Computed values

Within DFT-HSE06, Al on Zr's site next to N on O's site in monoclinic ZrO2 (P21/c) (charge +1, spin 1/2, on the O site with 3 Zr at a mean 2.09 Å, about C1 symmetry, nucleus: O with 3 Zr at 2.11 to 2.23 Å and 1 Al at 2.41 Å, 2.7 Å from the atom with the most spin) (remark: this charge is never the stable one) is found to have an integrated p spin density inside the atomic PAW sphere of 0.018 electrons.
Within BEEF-vdW on rev-vdW-DF2 geometries, an ordered monolayer of the amine C4H11N (R-NH2 → RNH2*, R = butyl) on clean AlN(10-10) surface (remark: this kind of calculation missed its lab check; at one density or more, protons moved, so the layer isn't quite the equation's product) is found to have a surface density that minimises the energy per adsorbed molecule (2.59, 3.24 and 4.32 compared) of 2.59 molecules/nm².
The reaction Ge-Se + HBr → Ge-Br + H-Se of one molecule with one Ge-Se bond in GeSe2 (amorphous) (at one 2.36 Å bond picked as typical, with the attacked Ge bonded to 4 Se, and the leaving Se to 2 Ge at an angle of 102° to the bond, in the product) was studied in r2SCAN+rVV10 (remark: a learned potential made the glass), where its internuclear distance r between the attacked germanium and the leaving selenium equals 3.11 Å, its distance of the molecule's bromine atom from the attacked germanium atom equals 2.34 Å, its d(Br_molecule–H_transferred) equals 4.67 Å and its distance between the leaving Se and the transferred H equals 1.48 Å.
Within DFT-HSE06, a Fe–Ca defect pair (Fe(Ga)–Ca(Ga)) in β-Ga2O3 (in its lowest form at each charge) (remark: the supercell may bias an open shell's anisotropy; not checked against measurements) is found to have a Fermi level above E_V at which the stable charge state changes between +1 and 0, for a hydrostatic volume change of -1.5% of 0.661 eV, a Fermi level above E_V at which the stable charge state changes between +1 and 0, for a hydrostatic volume change of +1.5% of 0.564 eV, a defect level E(+1/0) − E_v, (001) biaxial strain of -2% of 0.717 eV, a defect level E(+1/0) − E_v, (001) biaxial strain of +2% of 0.407 eV, a (+1/0) charge transition level above the VBM at -1% strain under uniaxial stress along [100] of 0.667 eV and a (+1/0) charge transition level above the VBM at +1% strain under uniaxial stress along [100] of 0.552 eV.
Within r2SCAN+rVV10, the reaction Si-O + H2S → Si-SH + H-O of one molecule with one Si-O bond in amorphous SiO2 (OH/Si = 1/6, modeled as Si36O75H6) (at one 1.61 Å bond picked as typical, with the attacked Si bonded to 4 O, and the leaving O to 2 Si at an angle of 156° to the bond, in the product) (remark: the glass is a bond-switching model) is found to have an internuclear distance r between the attacked silicon and the leaving oxygen of 2.90 Å, a distance of the molecule's sulfur atom from the attacked silicon atom of 2.12 Å, a d(S_molecule–H_transferred) of 3.82 Å and a distance between the leaving O and the transferred H of 0.97 Å.
Within DFT-r2SCAN, a Zn atom (bonded to 5 O; 3.09 Å from the defect) at interstitial H (charge +1; as a hydroxyl; nearest metals Ga at 2.5 Å, Ga at 2.5 Å, Ga at 2.8 Å, Zn at 3.1 Å and Zn at 3.3 Å) in amorphous GaZnO_x (Ga/Zn = 5/1) (remark: such values missed their lab check; a learned potential made the glass) is found to have a ⁶⁷Zn quadrupolar coupling constant C_Q of 31.2 MHz and an EFG tensor asymmetry of 0.22.
Within HISS, O vacancy with added H near the amorphous HfO2/amorphous SiO2 interface (5.5 Å into the amorphous SiO2 from interface 1) (remark: one site in one model; the passivant doesn't stay bonded at the defect; not checked against measurements) is found to have a binding energy of H relative to a free H atom (positive if bound), charge state +2 before and after binding of 0.94 eV and an E_bind of H (isolated-atom reference, positive = stable against loss of the atom), E_F at the amorphous HfO2 VBM of 3.75 eV.
A S–C defect pair (S(O)–C(O)) in α-quartz SiO2 (P3_221, trigonal) (charge +1, spin 1/2, about C1 symmetry, nucleus: S with 1 C at 1.76 Å and 2 Si at 2.18 to 2.27 Å, part of the defect, 1.76 Å from the atom with the most spin) was studied in DFT-HSE06, where its Voronoi atomic spin population ρ equals 0.096 electrons, its site-projected net spin of s character (PAW sphere) equals 0.006 electrons, its integrated p spin density inside the atomic PAW sphere equals 0.028 electrons and its d-orbital spin population in the atom's PAW sphere equals 0.020 electrons.
The band of the C-H stretch of CH3 bonded to N (the lower in wavenumber of 2 such; 3 modes per cell) at the reacting site after the step Hf(NMe2)4 → Hf(NMe2)3* + NMe2* on uncovered (111) face of iridium (1.0 nm² cell) was studied in DFT-PBEsol (remark: such values missed their lab check in r2SCAN+rVV10; the product may have lower forms), where its ω_harm (intensity-weighted mean) equals 2746 cm⁻¹.
Within LAK on r2SCAN geometries, an H atom (neighbours Ga at 1.69 Å (which has 4 O), Zn at 1.85 Å (4 O), Zn at 1.87 Å (5 O); nearest O at 2.23 and 2.33 Å) at an O vacancy with one H 3.9 Å away (charge -1; as H on metal; the missing O was bonded to 1 Ga and 3 Zn; the metals nearest to the vacant site are Ga at 1.6 Å, Zn at 1.6 Å, Ga at 2.0 Å, Ga at 3.2 Å and Ga at 3.3 Å) in In-Ga-Zn oxide (amorphous, 1:3:2 metal atomic ratio) (remark: such values missed their lab check, which had only other elements; a learned potential made the glass; it may ionize in a larger cell; metals trap two of the electrons, and in HSE06 such forms are almost never as stable as charge +1) is found to have a C_Q (e²qQ/h) of ²H of -0.041 MHz and an EFG tensor asymmetry of 0.59.
A Cu-on-Al substitution (Cu(Al)) in ordered Ga0.875Al0.125As (F-43m, cubic) (an ordered alloy) was studied in DD-RSH-CAM (remark: spin-orbit coupling matters here, and is left out; less sure for a partly filled d or f shell; this method missed its lab check), where its transition level ε(2-/-) measured from the VBM equals 0.95 eV and its transition level ε(2-/-) measured down from the CBM equals 0.76 eV.
gaseous MnCp(C2H4)(CO)2 (name: dicarbonyl(cyclopentadienyl)(ethylene)manganese) was studied in binary-encounter-Bethe (BEB) theory on Hartree-Fock orbitals with an ωB97M-V threshold (remark: not checked against measurements), where its total EI cross section (50 eV) equals 21.6 Å², its total EI cross section (70 eV) equals 23.6 Å², its total EI cross section (100 eV) equals 23.8 Å², its total EI cross section (200 eV) equals 19.8 Å², its total EI cross section (500 eV) equals 12.2 Å² and its total EI cross section (1000 eV) equals 7.53 Å².
Mg on Hf's site next to a vacancy of O in monoclinic HfO2 (P21/c) (on the O site with 3 Hf neighbours at a mean 2.08 Å, net spin 1 μB at charge +1 and 0 μB at charge 0) was studied in DFT-r2SCAN (remark: one charge is never the lowest (negative U); the host also self-traps holes; such energies were too low in their lab check), where its vertical photoionisation energy for hole release from charge state +1 equals 1.32 eV.
A C atom (bonded to H and 2 C, and to 2 Ta of the surface) of intact adsorbed acetylacetone (enol) on uncovered (110) face of tantalum (coverage 0.81 per nm²) was studied in PBEsol ΔSCF on r2SCAN+rVV10 geometries (remark: its lab check passed, but had no case like this), where its BE(C 1s) relative to the Fermi edge with single-line experimental calibration equals 284.41 eV.
the scission by aqueous HF2⁻ of the Hf–N bond in a HfF3-NHHf(OH)3 cluster modeling the oxidized surface of hafnium nitride (3 further explicit waters, etchant at 1 mol/L, a path on which the metal first binds the new group) was studied in ωB97M-V/SMD//B3LYP-D4 (remark: this method missed its lab check; includes the metal's uptake of water; the metal may hold too few waters; forms with a further bridge, which can be much lower, were left out), where its reactant complex (RC) electronic energy relative to infinitely separated reactants equals -260.4 kJ/mol, its electronic energy of TS1 (Hf–F bond formation) relative to the isolated reactants equals -235.1 kJ/mol, its E_el(INT1, bond intact, new non-water group on the metal) − E_el(separated reactants) equals -327.5 kJ/mol, its electronic energy of the second transition state relative to the separated reactants, Hf-F forms and H transfer equals -303.2 kJ/mol, its electronic energy change from separated reactants to the second intermediate, in which the metal has gained a ligand other than water and the bond is still intact equals -366.0 kJ/mol and its electronic energy change from the separated reactants to transition state 3 (Hf-N bond dissociation) equals -294.9 kJ/mol.
Within DFT-PBEsol, Ni at the coincidence interface of Ir(111) with β-Si3N4(0001) (one solute atom per 1.60 nm², matched at 25:3 surface cells, rotated by 30°, Si3N4 strained by 3.2% and 3.2%) (remark: the same calculation in r2SCAN missed its lab check; an idealized interface, with no sites tried inside the Si3N4; the fracture surfaces are metastable) is found to have a solute-induced change in the work of separation per solute atom in the Rice-Wang model, solute on the Ir side after fracture (negative = embrittling) of 0.33 eV.
Within DFT-r2SCAN, an O atom (bonded to 2 In and 1 Ga; 3.94 Å from the defect) at interstitial H (charge +1; as a hydroxyl; nearest metals Ga at 2.3 Å, In at 2.4 Å, In at 2.6 Å, Ga at 2.7 Å and In at 2.9 Å) in amorphous InGaO_x (In/Ga = 1/2) (remark: not checked against measurements; a learned potential made the glass; without the cell's charged background, about 0.2 eV higher per unit of positive charge; with the core hole its sign may differ) is found to have an O 1s BE shift (initial state only) vs. mean O BE of the defect-free film of -0.09 eV and an initial-state chemical shift of the O 1s XPS binding energy from the same atom's defect-free value of 0.24 eV.
An I atom (in H2ISi; bonded to Si, and to Ti of the surface) of reacted SiH2I2 (split into H2ISi (on O and Ti) and I (on Ti)) on bare anatase TiO2(101) (coverage 0.86 per nm²) was studied in r2SCAN on r2SCAN+rVV10 geometries (remark: other products may be lower), where its Q_Bader of I (ground state) equals -0.54 e, its final-state Bader charge of I, including the core-hole charge equals 0.13 e and its gain in QTAIM electron population of the adsorbate due to the core hole (exaggerates the charge transfer) equals 0.19.
Ge on La's site in hexagonal La2O3 (P-3m1) (net spin 0 μB at charge -1 and 1 μB at charge -2) was studied in HISS (remark: one charge is never the lowest (negative U); such values missed their lab check), where its vertical photoionization energy for electron emission from charge state -2 equals 2.58 eV.
Within ωB97M-V//r2SCAN+rVV10, the reaction Si* + F* + C2H6(g) → Si(C2H5)* + HF(g) at a top Si atom (originally bonded to 3 N and 1 F) on β-Si3N4(0001) surface terminated with 6.0 F and 6.0 NH per nm² (1.50 nm² cell) (remark: not checked against measurements) is found to have a reaction energy of the ligand's uptake of 1.65 eV.
Within DD-RSH-CAM, an Ar interstitial (Ar(i)) in ordered Mg0.5Zn0.5O (Pmc2_1, orthorhombic) (an ordered alloy) is found to have a minimum Ar–Mg interatomic distance in charge state 0 of 2.22 Å.
Within harmonic transition-state theory on optB88-vdW//rev-vdW-DF2, the splitting of surface-bound CH3OH into surface-bound CH3O and H on the ruthenium (0001) surface already carrying 1.3 cyclopentadienyl ligands per square nanometer (1.59 nm² cell) (remark: the same calculation in rev-vdW-DF2 missed its lab check on clean surfaces' barriers) is found to have a lg(k_fwd/s⁻¹) at 200 °C of 8.0, a lg(k_fwd/s⁻¹) at 300 °C of 8.9, a lg(k_fwd/s⁻¹) at 400 °C of 9.5 and a log10 of the site-normalized backward rate constant in s⁻¹ at unit coverages, 300 °C of 3.1.
The recoil ejection of GeF from the surface of F-modified Ge(100) (6.3 F atoms/nm² added to the clean p(2×2) buckled-dimer surface) (kick along the outward normal to the group GeF as a whole, which has 3 Ge-Ge bonds to the surface and whose Ge lies 1.64 Å below the highest atom, 1.28 nm² cell at 0 K) was studied in DFT-r2SCAN, where its mean length of its Ge-Ge bonds to the surface before the kick equals 2.47 Å, its d(Ge-F) within the group, prior to the kick equals 1.76 Å and its net Bader (AIM) charge on the group in the pre-recoil state equals 0.01 e.
Within r2SCAN-D4//ωB97X-D3(BJ), the gas-phase protonolysis MoOCl3 + CH3CH(CH3)OH → MoO(CH3CH(CH3)O)Cl2 + HCl (remark: the same calculation in ωB97M-V missed its lab check on transition metals' reaction enthalpies) is found to have a ΔH of reaction at 298 K of -10.4 kJ/mol.